Calculations on O_ads on Pd/Pt(111) capped with one monolayer of Mo (strain = -2.5%) with PET-MAD (a learned potential) yield a ΔE_ads(O, θ = 1/4 ML) of -5.12 eV, a differential E_ad of O (θ from 1/4 to 1/2 ML) of -5.07 eV, an E_ads(O) from 1/2 to 1 ML of -4.48 eV and a perpendicular O–substrate stretch at θ = 1/4 ML of 503 cm^-1.
Calculations on O/Ti(0001) with r2SCAN (free layers: 2, layers: 4) yield a ΔE_ads(O, θ = 1/4 ML) of -6.38 eV, a differential E_ad of O (θ from 1/4 to 1/2 ML) of -6.06 eV, a work function change at 1/4 ML of -0.32 eV and a perpendicular O–substrate stretch at θ = 1/4 ML of 475 cm^-1.